[r²SCAN+rVV10//rev-vdW-DF2] reaction CuCl* + SiH3* → Cu* + SiH3Cl* on Cu(111) (remark: this method puts whole depositions too far uphill): reaction energy (each species adsorbed separately) = 0.64 eV
[HSE06] 4H-SiC (No. 186), titanium in an interstitial position, 4H polytype, charge 0, spin 1, about Cs symmetry, nucleus: C with 4 Si at 1.80 to 1.97 Å and 1 Ti at 2.14 Å, 2.14 Å from the atom with the most spin, mean of 2 alike (remark: the ground state is unsure): principal ¹³C hyperfine value (smallest in size) = -2.36 MHz, principal ¹³C hyperfine value (middle in size) = -2.85 MHz, principal ¹³C hyperfine value (largest in size) = 4.35 MHz, core-polarization part of the isotropic ¹³C hyperfine coupling = -3.06 MHz
[DD-PBE0 on r²SCAN+rVV10 geometries] perovskite compound SrTiO3, (110) film clamped to the lattice of SrNbO3, space group Cc (remark: not checked against measurements): calculated band gap = 3.81 eV
[PBEsol (partly with r²SCAN force constants) + T-matrix and Boltzmann transport] C (No. 227), gold at a substitutional site, charge -1, 2 unpaired electrons, no free-carrier scattering, 1e20 defects/cm³ (remark: the same calculation in r2SCAN missed its lab check on dopants that give free carriers; leaves out scattering by the defect's spin or reorientation; rough, as its spin state depends on the k-points): mean phonon-defect scattering rate (4 THz) = 83 ns⁻¹, mean phonon-defect scattering rate (6 THz) = 88 ns⁻¹, mean phonon-defect scattering rate (8 THz) = 97 ns⁻¹, mean phonon-defect scattering rate (12 THz) = 240 ns⁻¹, mean phonon-defect scattering rate (16 THz) = 170 ns⁻¹, mean phonon-defect scattering rate (24 THz) = 130 ns⁻¹
[LAK + defect scattering theory] CuAl2 (I4/mcm), Pt on Cu's site (remark: not checked against measurements): residual resistivity in the dilute limit (averaged over directions) = 2.31 μΩ cm per at.%
[transition-state theory on r²SCAN+rVV10] amorphous phase of SiO2, one Kr atom, at one cell's bottleneck, in a ring of 9 Si and 9 O atoms, centred 2.18 Å from the nearest atom of the undisturbed glass, closest contact Kr to O 2.70 Å (remark: not checked against measurements; a learned potential made the glass; uncertain by an order of magnitude or more): log10 of the permeability in mol/(m s Pa) (that cell's, dilute gas, 200 °C) = -31.9, log10 of the permeability in mol/(m s Pa) (that cell's, dilute gas, 400 °C) = -26.6, log10 of the permeability in mol/(m s Pa) (that cell's, dilute gas, 900 °C) = -21.3
[r²SCAN ΔSCF] diamond cubic Si (No. 227), carbon–gallium complex (C(i)–Ga(Si)), charge -1, atom: Ga with 4 Si at 2.40 to 2.60 Å, part of the defect (remark: such values missed their lab check, which had only other elements; one k-point can split like atoms by about 0.3 eV): core-level Ga 2p binding-energy shift (relative to Ga on Si's site at charge -1) = 0.46 eV, initial-state part of the Ga 2p shift (relative to Ga on Si's site at charge -1) = 0.41 eV, final-state (screening) part of the Ga 2p shift (relative to Ga on Si's site at charge -1) = 0.05 eV
[ωB97X-D3(BJ)] gaseous MoCl5(NHMe2), name: pentachloro(dimethylamine)molybdenum: Hirshfeld charge on the Mo atom = 0.65 e, least positive Hirshfeld charge on one Cl atom = -0.20 e, most positive Hirshfeld charge on one Cl atom = -0.08 e, Hirshfeld charge on the dimethylamine ligand = 0.19 e, Hirshfeld spin population on the Mo atom = 0.81, lowest Hirshfeld spin population on one Cl atom = -0.01